rutile (O2Ti), substitutional technetium impurity at the titanium site (Tc_{Ti}), spin-polarized, total moment 1 μB at charge state +2 and 2 μB at charge state +1 / DD-r2SCAN (remark: depends on the cell's size; the host also self-traps holes; such barriers missed their lab check, and real ones can be far lower) / classical hole capture barrier at charge +1 from the configuration coordinate diagram 0.10 eV / nonradiative hole capture barrier in the Marcus approximation, charge state +1 before capture 0.07 eV
ordered Hf0.5Zr0.5O2 [Pc], magnesium–hydrogen defect pair (Mg_{Hf}–H_{i}), spin-polarized, total moment 0 μB at charge state +1 and 1 μB at charge state 0 / HISS (remark: one charge is never the lowest (negative U); one vibration describes it poorly; the host also self-traps holes; such barriers missed their lab check, and real ones can be far lower) / classical hole capture barrier at charge 0 from the configuration coordinate diagram 0.55 eV
tetragonal rutile O2Sn, substitutional nitrogen impurity at the oxygen site (N_{O}), μ_tot(q = +4) = 1 μB, μ_tot(q = +3) = 2 μB, q = +3 in a metastable atomic configuration / DD-r2SCAN (remark: it has rearranged away from the named sites; the same atoms are lower as another defect; one charge is never the lowest (negative U); such barriers missed their lab check, and real ones can be far lower) / classical hole capture barrier at charge +3 from the configuration coordinate diagram 0.66 eV
wurtzite GaN [P63mc], cadmium–vacancy defect pair (Cd_{Ga}–Va_{Ga}), spin-polarized, total moment 2 μB at charge state +2 and 1 μB at charge state +1 / HISS (remark: the same atoms are lower as another defect; from an extrapolated curve; such barriers missed their lab check, and real ones can be far lower) / height of the crossing point above the initial-state minimum in the configuration coordinate diagram, electron capture at q = +2 1.73 eV
4H-CSi, magnesium–titanium defect pair (Mg_{Si}–Ti_{Si}), Si(k) and Si(k) sites, total magnetization 2 μ_B (q = 0) and 1 μ_B (q = -1) / HISS (remark: the spin is unsure; from an extrapolated curve; such barriers missed their lab check, and real ones can be far lower) / classical hole capture barrier at charge -1 from the configuration coordinate diagram 0.17 eV
zinc blende InP, substitutional technetium impurity at the indium site (Tc_{In}), spin-polarized, total moment 1 μB at charge state +1 and 0 μB at charge state 0 / HISS (remark: such barriers missed their lab check, and real ones can be far lower) / height of the crossing point above the initial-state minimum in the configuration coordinate diagram, electron capture at q = +1 2.40 eV / classical hole capture barrier at charge 0 from the configuration coordinate diagram 0.33 eV / nonradiative hole capture barrier in the Marcus approximation, charge state 0 before capture 0.29 eV
BN [F-43m], C on N's site, net spin 0 μB at charge +1 and 1 μB at charge 0 / DD-r2SCAN (remark: such barriers missed their lab check, and real ones can be far lower) / classical hole capture barrier at charge 0 from the configuration coordinate diagram 0.00 eV / nonradiative hole capture barrier in the Marcus approximation, charge state 0 before capture 0.02 eV
zinc blende AsGa [F-43m], vacancy–hydrogen defect pair (Va_{As}–H_{i}), μ_tot(q = +2) = 0 μB, μ_tot(q = +1) = 1 μB, q = +1 in a metastable atomic configuration / HISS (remark: one charge is never the lowest (negative U); such barriers missed their lab check, and real ones can be far lower) / classical hole capture barrier at charge +1 from the configuration coordinate diagram 0.09 eV / nonradiative hole capture barrier in the Marcus approximation, charge state +1 before capture 0.12 eV